First-principles data

Calculations on the reaction RhH(PF3)2* → RhH(PF3)* + PF3* on Rh(111) with harmonic transition-state theory on optB88-vdW//rev-vdW-DF2 (remark: the same calculation in rev-vdW-DF2 missed its lab check on barriers; a bond is so stretched that an adsorbate may be little more than its pieces; a ligand is bound by another atom than usual) yield a log₁₀ of the forward rate constant k_f (s⁻¹) at 200 °C of 12.0, a log₁₀ of the forward rate constant k_f (s⁻¹) at 300 °C of 12.2 and a log₁₀ of the forward rate constant k_f (s⁻¹) at 400 °C of 12.3.

Calculations on B–C bond cleavage (BC* → B* + C*) on the Si termination of NbSi2(10-12) with harmonic transition-state theory on r2SCAN+rVV10//rev-vdW-DF2 (remark: the same calculation in rev-vdW-DF2 missed its lab check on barriers; the saddle has no imaginary mode on a rigid slab; the surface itself rearranges; the barrier may be too low, as DFT didn't follow the whole path) yield a log₁₀ of the forward rate constant k_f (s⁻¹) at 200 °C of -2.4, a log₁₀ of the forward rate constant k_f (s⁻¹) at 300 °C of 0.3, a log₁₀ of the forward rate constant k_f (s⁻¹) at 400 °C of 2.2 and a log₁₀(k_−1/s⁻¹), reverse step, per site with θ = 1 for each reacting adsorbate, T = 300 °C of 4.6.

With harmonic transition-state theory on rev-vdW-DF2, we obtain for the reaction Ir(MeCp)(chd)* + O* → Ir(MeCp)* + cyclo[CH(O)CHCH2CH2CHCH]* on Ir(111) (chd: 1,3-cyclohexadiene) (remark: this method missed its lab check on barriers; the path may rise further; only an estimate, as no saddle converged) a 200 °C forward rate constant per site at unit coverages, log10(k/s⁻¹) of 2.6, a 300 °C forward rate constant per site at unit coverages, log10(k/s⁻¹) of 4.5, a 400 °C forward rate constant per site at unit coverages, log10(k/s⁻¹) of 5.9 and a log₁₀(k_−1/s⁻¹), reverse step, per site with θ = 1 for each reacting adsorbate, T = 300 °C of -17.5.

Calculations on the reaction CoCl2* + SiCl3* → CoCl* + SiCl4* on the Co/Si-terminated CoSi(100) surface with harmonic transition-state theory on rev-vdW-DF2 (remark: this method missed its lab check on barriers) yield a 200 °C forward rate constant per site at unit coverages, log10(k/s⁻¹) of -4.7, a 300 °C forward rate constant per site at unit coverages, log10(k/s⁻¹) of -1.5 and a 400 °C forward rate constant per site at unit coverages, log10(k/s⁻¹) of 0.9.

Calculations on the surface dissociation step PF3* + * → PF2* + F* on Ni/Si-terminated NiSi(111) with harmonic transition-state theory on RPBE//rev-vdW-DF2 yield a log₁₀ of the forward rate constant k_f (s⁻¹) at 200 °C of 4.9, a log₁₀ of the forward rate constant k_f (s⁻¹) at 300 °C of 6.3, a log₁₀ of the forward rate constant k_f (s⁻¹) at 400 °C of 7.2, a log₁₀(k_−1/s⁻¹), reverse step, per site with θ = 1 for each reacting adsorbate, T = 300 °C of -3.6 and a log10 of the reaction probability per incident gas molecule at 300 °C of -8.3.

Calculations on the surface reaction CH2NC(CH3)NC(ads) + O(ads) → CHNC(CH3)NC(ads) + OH(ads) on Ru(0001) with harmonic transition-state theory on RPBE//rev-vdW-DF2 yield a 200 °C forward rate constant per site at unit coverages, log10(k/s⁻¹) of 0.5, a 300 °C forward rate constant per site at unit coverages, log10(k/s⁻¹) of 2.7, a 400 °C forward rate constant per site at unit coverages, log10(k/s⁻¹) of 4.2 and a log₁₀(k_−1/s⁻¹), reverse step, per site with θ = 1 for each reacting adsorbate, T = 300 °C of 5.6.

Calculations on the reaction CH3C* → CH2C* + H* on Mo/Si-terminated tetragonal MoSi2(110) with harmonic transition-state theory on RPBE//rev-vdW-DF2 yield a log₁₀ of the forward rate constant k_f (s⁻¹) at 200 °C of 4.5, a log₁₀ of the forward rate constant k_f (s⁻¹) at 300 °C of 5.8, a log₁₀ of the forward rate constant k_f (s⁻¹) at 400 °C of 6.7 and a log₁₀(k_−1/s⁻¹), reverse step, per site with θ = 1 for each reacting adsorbate, T = 300 °C of 9.9.

With harmonic transition-state theory on RPBE//rev-vdW-DF2, we obtain for the surface reaction CHCHCHO(ads) + O(ads) → CHCHCO(ads) + OH(ads) on Cu(111) a 200 °C forward rate constant per site at unit coverages, log10(k/s⁻¹) of -0.1, a 300 °C forward rate constant per site at unit coverages, log10(k/s⁻¹) of 2.2, a 400 °C forward rate constant per site at unit coverages, log10(k/s⁻¹) of 3.8 and a log₁₀(k_−1/s⁻¹), reverse step, per site with θ = 1 for each reacting adsorbate, T = 300 °C of 0.7.

With harmonic transition-state theory on rev-vdW-DF2, we obtain for Ta(CH3O)3N* → Ta(CH3O)2N* + CH3O* on TaN(10-11) (ε phase, N-term.) (remark: this method missed its lab check on barriers) a log₁₀ of the forward rate constant k_f (s⁻¹) at 200 °C of 7.4, a log₁₀ of the forward rate constant k_f (s⁻¹) at 300 °C of 8.1, a log₁₀ of the forward rate constant k_f (s⁻¹) at 400 °C of 8.7 and a log₁₀(k_−1/s⁻¹), reverse step, per site with θ = 1 for each reacting adsorbate, T = 300 °C of 2.4.

Calculations on adsorbed SiH4 + adsorbed Cl → adsorbed SiH3 + adsorbed HCl on Si-terminated tetragonal WSi2(112) with harmonic transition-state theory on rev-vdW-DF2 (remark: this method missed its lab check on barriers) yield a 200 °C forward rate constant per site at unit coverages, log10(k/s⁻¹) of -3.5, a 300 °C forward rate constant per site at unit coverages, log10(k/s⁻¹) of -0.9, a 400 °C forward rate constant per site at unit coverages, log10(k/s⁻¹) of 0.9 and a log₁₀(k_−1/s⁻¹), reverse step, per site with θ = 1 for each reacting adsorbate, T = 300 °C of 5.0.

Calculations on the reaction (CH3)3CN* + O* → CH3C(CH2)(CH3)N* + OH* on Mo(321) with harmonic transition-state theory on RPBE//rev-vdW-DF2 yield a 200 °C forward rate constant per site at unit coverages, log10(k/s⁻¹) of -4.7, a 300 °C forward rate constant per site at unit coverages, log10(k/s⁻¹) of -1.8, a 400 °C forward rate constant per site at unit coverages, log10(k/s⁻¹) of 0.2 and a log₁₀(k_−1/s⁻¹), reverse step, per site with θ = 1 for each reacting adsorbate, T = 300 °C of 1.8.

Calculations on the decomposition PtF3* → PtF2* + F* over Si-terminated PtSi(011), indexed with b < a < c with harmonic transition-state theory on optB88-vdW//rev-vdW-DF2 (remark: the same calculation in rev-vdW-DF2 missed its lab check on barriers) yield a log₁₀ of the forward rate constant k_f (s⁻¹) at 200 °C of 12.8, a log₁₀ of the forward rate constant k_f (s⁻¹) at 300 °C of 12.8, a log₁₀ of the forward rate constant k_f (s⁻¹) at 400 °C of 12.8 and a log₁₀(k_−1/s⁻¹), reverse step, per site with θ = 1 for each reacting adsorbate, T = 300 °C of 2.3.